At the r²SCAN level, Zr4MnNiP2 (Pm) shows a Zr 4d orbital occupancy per atom of 3.2, a centre of gravity of the occupied Zr 4d states with respect to the Fermi energy of -1.98 eV, a Mn 3d orbital occupancy per atom of 5.7, a centre of gravity of the occupied Mn 3d states with respect to the Fermi energy of -2.49 eV, a Ni 3d orbital occupancy per atom of 8.8 and a centre of gravity of the occupied Ni 3d states with respect to the Fermi energy of -2.25 eV.
According to r²SCAN, Ag₃La₄Si (P4/mmm) has a La 5d orbital occupancy per atom of 2.2, a centre of gravity of the occupied La 5d states with respect to the Fermi energy of -1.85 eV, a La 4f orbital occupancy per atom of 0.2, a centre of gravity of the occupied La 4f states with respect to the Fermi energy of -1.33 eV, an Ag 4d orbital occupancy per atom of 9.7 and a centre of gravity of the occupied Ag 4d states with respect to the Fermi energy of -4.99 eV.
According to r²SCAN, Zr₂O₉As₂ (C2/m) has an O 2p orbital occupancy per atom of 4.9 and a VBM-referenced center of mass of the occupied O 2p partial DOS of -2.14 eV.
At the r²SCAN level, Zn₂FeSc₃ (P4/mmm) shows a Sc 3d orbital occupancy per atom of 2.1, a centre of gravity of the occupied Sc 3d states with respect to the Fermi energy of -1.46 eV, a Fe 3d orbital occupancy per atom of 6.8, a centre of gravity of the occupied Fe 3d states with respect to the Fermi energy of -1.97 eV, a Zn 3d orbital occupancy per atom of 9.9 and a centre of gravity of the occupied Zn 3d states with respect to the Fermi energy of -7.20 eV.
According to r²SCAN, Al₂AuCu₂PtSc₂ (P4̄m2) has a Sc 3d orbital occupancy per atom of 2.0, a centre of gravity of the occupied Sc 3d states with respect to the Fermi energy of -2.62 eV, a Pt 5d orbital occupancy per atom of 9.0, a centre of gravity of the occupied Pt 5d states with respect to the Fermi energy of -4.01 eV, a Cu 3d orbital occupancy per atom of 9.7 and a centre of gravity of the occupied Cu 3d states with respect to the Fermi energy of -3.26 eV.
According to r²SCAN, Ag₄La₃Si₂ (C2/m) has a Si 3p orbital occupancy per atom of 3.3 and a centre of gravity of the occupied Si 3p states with respect to the Fermi energy of -2.02 eV.
According to r²SCAN, Al₂TbGe₂ (P3̄m1) has a Ge 4p orbital occupancy per atom of 3.2 and a centre of gravity of the occupied Ge 4p states with respect to the Fermi energy of -3.70 eV.
At the r²SCAN level, FeRh2Ir2 (Immm) shows a Fe 3d orbital occupancy per atom of 6.5, a centre of gravity of the occupied Fe 3d states with respect to the Fermi energy of -3.57 eV, a Rh 4d orbital occupancy per atom of 8.2, a centre of gravity of the occupied Rh 4d states with respect to the Fermi energy of -3.19 eV, an Ir 5d orbital occupancy per atom of 7.9 and a centre of gravity of the occupied Ir 5d states with respect to the Fermi energy of -3.64 eV.
At the r²SCAN level, Al₄NiLa₃ (Pmmn) shows a La 5d orbital occupancy per atom of 2.2, a centre of gravity of the occupied La 5d states with respect to the Fermi energy of -1.91 eV, a La 4f orbital occupancy per atom of 0.2, a centre of gravity of the occupied La 4f states with respect to the Fermi energy of -1.34 eV, a Ni 3d orbital occupancy per atom of 8.8 and a centre of gravity of the occupied Ni 3d states with respect to the Fermi energy of -2.16 eV.
At the r²SCAN level, KAg(NO3)4 (P21/c) shows a K 3p orbital occupancy per atom of 6.0, a VBM-referenced center of mass of the occupied K 3p partial DOS of -10.85 eV, an Ag 4d orbital occupancy per atom of 9.2, a VBM-referenced center of mass of the occupied Ag 4d partial DOS of -3.53 eV, a N 2p orbital occupancy per atom of 1.8 and a VBM-referenced center of mass of the occupied N 2p partial DOS of -7.61 eV.
At the r²SCAN+U level, MnTi₂P₃O₁₂ (R3̄c) shows an O 2p orbital occupancy per atom of 5.0 and a VBM-referenced center of mass of the occupied O 2p partial DOS of -5.68 eV.
At the r²SCAN+U level, KFeSiO4 (P63) shows an O 2p orbital occupancy per atom of 5.2 and a VBM-referenced center of mass of the occupied O 2p partial DOS of -2.30 eV.